| formula | symmetry | functional | remark | calculated E_gap [eV] |
|---|---|---|---|---|
| Tl2Ca(SeO3)2 | C2/m, monoclinic | DFT-HSE06 | - | 3.31 |
| ZnCo2Te4 | Fd-3m, cubic | DFT-HSE06 | - | 0.25 |
| CsPa2Br8 | P-1, triclinic | DFT-HSE06 | - | 1.67 |
| LiBa2AgP2 | P-6m2, hexagonal | DFT-HSE06 | - | 1.13 |
| NbVFe4 | F-43m | DFT-r2SCAN | - | 0.00 |
| Rb3AgMn2Br9 | P-3m1, trigonal | DFT-HSE06 | - | 0.00 |
| Na3OsO4(OH)2 | P21/m, monoclinic | DFT-HSE06 | - | 2.20 |
| Ba2Ag3InBi4 | P-4m2, tetragonal | r2SCAN+rVV10 | - | 0.00 |
| Ca2Zn5Ga3 | Ibam, orthorhombic | DFT-r2SCAN | - | 0.00 |
| Rb2Tb2NpS6 | C2/m, monoclinic | DFT-HSE06 | 4f levels left out | 2.97 |
| FrRbH2Cl4 | I422, tetragonal | DFT-HSE06 | - | 6.56 |
| Rb2CuZnF6 | P4/mmm | DFT-r2SCAN | - | 0.00 |
| Sc8CoIn3 | P63mc, hexagonal | DFT-r2SCAN | - | 0.00 |
| KLuPo2 | P63/mmc, hexagonal | DFT-HSE06 | - | 1.75 |
| BaTbMn2O5 | P4/nmm, tetragonal | DFT-HSE06 | 4f levels left out | 0.83 |
| BaCuAsSe3 | P21/m | DFT-HSE06 | - | 0.79 |
| HgCd3S4 | P-43m, cubic | GW (G0W0@r2SCAN) | - | 1.77 |
| CuTiTe2 | P21/m, monoclinic | DFT-HSE06 | - | 0.00 |
| LaNiN | P42/mmc | DFT-HSE06 | - | 0.00 |
| PbSn2I6 | R-3m, rhombohedral | DFT-HSE06 | - | 2.46 |
| C31H32BrN3O3 | P1 | DFT-HSE06 | - | 3.92 |
| Y3ZnGa2 | P-3m1, trigonal | DFT-r2SCAN | - | 0.00 |
| CH2ClI | Pna21, orthorhombic | DFT-HSE06 | - | 4.70 |
| Mn2CrSe4 | P-1 | DFT-HSE06 | - | 0.00 |